Q: What does DFT-PBE give for Y2Sc2InN5 (C2/m)?
A: The hole mass (harmonic mean over directions) is 0.526 m_e.